Calculated properties

Na5LiO6 [Cm]; MACE-MPA-0 (machine-learned potential) (remark: doubtful: the cell and its end members may not have kept one structure); energy of mixing from LiO and NaO in the C2/m structure 8.412 meV/atom
LiNa2O3 [No. 8]; DFT-PBEsol (remark: doubtful: the cell and its end members may not have kept one structure); energy of mixing from LiO and NaO in the C2/m structure 30.27 meV/atom